Simulation summary

Calculations on the initial uptake of (benzene)(1,3-cyclohexadiene)ruthenium with no inhibitor on Si(100)-(2×1), with one H on each dimer atom versus amorphous SiO2 with 4.1 OH per nm² (precursor at 10 Pa) with transition-state theory on r2SCAN+rVV10 (no better than guessing on published processes) (remark: this method missed its lab check on sticking probabilities; first steps on ideal surfaces, not a film's selectivity; one patch of a glass that a learned potential made; the limits are for a further step that takes 1 s or no time; the slab has a lower form; this approach missed its lab check on selectivity; uptake on H-terminated Si may be too low; uptake on SiO2 may be too low) yield a lower limit of log10 of the uptake rate on H-terminated Si over that on SiO2 (150 °C) of -12.6, a lower limit of log10 of the uptake rate on H-terminated Si over that on SiO2 (250 °C) of -12.6, a lower limit of log10 of the uptake rate on H-terminated Si over that on SiO2 (350 °C) of -10.6, a upper limit of log10 of the uptake rate on H-terminated Si over that on SiO2 (150 °C) of -5.0, a upper limit of log10 of the uptake rate on H-terminated Si over that on SiO2 (250 °C) of -1.3 and a upper limit of log10 of the uptake rate on H-terminated Si over that on SiO2 (350 °C) of 1.3.